Cu₂Ti₃CrS₈ (copper titanium chromium sulfide) (R-3m), point defect Te_S (next to 1 Cu and 3 Ti), sublattice concentration 1/16 by DFT-LDA (remark: not the ground state) -> DOS within ~0.4 eV of E_F 0.470 states/eV per atom, highest spin moment of any atom 2.906 Bohr magnetons
intermetallic V₈Zn (I4/mmm), neutral point defect v_V (next to 13 V and 1 Zn), supercell of 27 atoms by SOGGA11 -> DOS within ~0.4 eV of E_F 1.288 states/eV per atom
1T-SiTe₂ (P-3m1) by HSE06+D3(BJ) (remark: doubtful) -> DOS within ~0.4 eV of E_F 0.278 states/eV per atom
intermetallic ScPd₉Ag₂ (P4/mmm), neutral point defect Ag_Pd (site 1 of 4), supercell of 24 atoms by DFT (PBEsol) -> DOS within ~0.4 eV of E_F 0.779 states/eV per atom
Sc₄Ge₂Sb (I-42d), point defect Bi_Sb, sublattice concentration 1/4 by HSE06 hybrid DFT -> DOS within ~0.4 eV of E_F 0.644 states/eV per atom
Zn2Al2InMnS8 (C2/m) by r2SCAN meta-GGA -> DOS within ~0.4 eV of E_F 0.103 states/eV per atom, spin polarisation in the vicinity of the Fermi level 99.92 %, highest spin moment of any atom 3.880 Bohr magnetons, formation energy referenced to the R-3m phases of Zn₂In₃MnS₈ and Zn₂Al₃MnS₈ 12.54 meV per atom
Sr2Pd6BSi (R-3m), Ba substituting for Sr, 1 in 8 by vdW-DF-C09 -> DOS within ~0.4 eV of E_F 0.417 states/eV per atom
Ni4AuS8 (F-43m) by vdW-DF-cx -> DOS within ~0.4 eV of E_F 0.559 states/eV per atom
YScB₄ (yttrium scandium boride) (P6/mmm) by HSE06 hybrid DFT -> DOS within ~0.4 eV of E_F 0.238 states/eV per atom
VPt2Pd6 (Fmmm) by HSE06 hybrid DFT -> DOS within ~0.4 eV of E_F 0.712 states/eV per atom
Ba₂AuCuAs₂ (barium gold copper arsenide) (P-6m2), point defect Ni_Cu, sublattice concentration 1/4 by r2SCAN meta-GGA -> DOS within ~0.4 eV of E_F 0.231 states/eV per atom
Ta₂RuSi₂ (tantalum ruthenium silicide) (C2/m) by r2SCAN meta-GGA -> DOS within ~0.4 eV of E_F 0.429 states/eV per atom